Crystal	Space group	Theory	Highest Gamma-point phonon wavenumber of the calculated cell [1/cm]
Ti3GeO8	#47	DFT (r2SCAN)	828.7
Li2ZrF6	P-31m	DFT (PBEsol)	570.9